We ran detailed balance with unit sticking on optB88-vdW//rev-vdW-DF2 on CH3CCH adsorbed on Rh(211) (remark: the same calculation in rev-vdW-DF2 missed its lab check on binding energies) and found that its log10 of the desorption rate constant in s⁻¹ (200 °C) is -13.3, its log10 of the desorption rate constant in s⁻¹ (300 °C) is -7.9 and its log10 of the desorption rate constant in s⁻¹ (400 °C) is -4.2.